First-principles data

We ran DFT-r2SCAN on Hg₂GeSe₄ (Pc) and found that its electronic permittivity by r2SCAN is 9.00.
When LuB₃O₆ (Cc) is calculated with DFT-r2SCAN, the electronic permittivity by r2SCAN is 2.97.
We ran DFT-r2SCAN on Na₂SbAsSe₄ (C2) and found that its electronic permittivity by r2SCAN is 9.24.
We ran DFT-r2SCAN on MgCdZn₂Te₄ (I4̄2m) and found that its electronic permittivity by r2SCAN is 6.91.